Simulation summary

## BaYB12 (space group P4/mmm)
r2SCAN meta-GGA results
C11: 454 GPa
C12: 24.1 GPa
C13: 22.5 GPa
C33: 450 GPa
C44: 72.4 GPa
C66: 84.7 GPa